* ordered GaTe₀.₂₅Se₀.₂₅S₀.₅ (Cm): r2SCAN+D3(BJ) mean interatomic distance between gallium and its 4 nearest neighbouring atoms 2.444 Å
* ordered AgGaS₀.₅Se₁.₅ (C2): r2SCAN mean interatomic distance between gallium and its 4 nearest neighbouring atoms 2.389 Å
* ordered MgAl₀.₅Ga₁.₅Te₄ (C2): HSE06 mean interatomic distance between gallium and its 4 nearest neighbouring atoms 2.640 Å, mean interatomic distance between aluminum and its 4 nearest neighbouring atoms 2.628 Å
* indium gallium aluminum phosphide InGaAl₄P₆ (P1): HSE06 mean interatomic distance between gallium and its 4 nearest neighbouring atoms 2.386 Å
* ordered KAl₀.₅Ga₀.₅Se₂ (C2): PBEsol mean interatomic distance between gallium and its 4 nearest neighbouring atoms 2.432 Å, mean interatomic distance between aluminum and its 4 nearest neighbouring atoms 2.410 Å
* GaAl₄InTe₃Se₃ (Cm): r2SCAN+D3(BJ) mean interatomic distance between gallium and its 4 nearest neighbouring atoms 2.549 Å, mean interatomic distance between aluminum and its 4 nearest neighbouring atoms 2.554 Å
* ordered In₀.₅Al₀.₂₅Ga₀.₂₅Se₀.₇₅Te₀.₂₅ (Pm): r2SCAN+D3(BJ) mean interatomic distance between gallium and its 4 nearest neighbouring atoms 2.544 Å, mean interatomic distance between aluminum and its 4 nearest neighbouring atoms 2.500 Å
* GaAl₂Tl₃Se₄Te₂ (Cm): r2SCAN+D3(BJ) mean interatomic distance between gallium and its 4 nearest neighbouring atoms 2.608 Å, mean interatomic distance between aluminum and its 4 nearest neighbouring atoms 2.515 Å
* ordered LiGaSe₀.₅Te₁.₅ (C2): PBEsol mean interatomic distance between gallium and its 4 nearest neighbouring atoms 2.574 Å
* Ga₂Al₃InTe₃Se₃ (Cm): r2SCAN+D3(BJ) mean interatomic distance between gallium and its 4 nearest neighbouring atoms 2.551 Å, mean interatomic distance between aluminum and its 4 nearest neighbouring atoms 2.549 Å
* InGaAl4As6 (Cm): r2SCAN mean interatomic distance between gallium and its 4 nearest neighbouring atoms 2.472 Å
* AlGa3Te10 (P1): HSE06+D3 mean interatomic distance between gallium and its 4 nearest neighbouring atoms 2.653 Å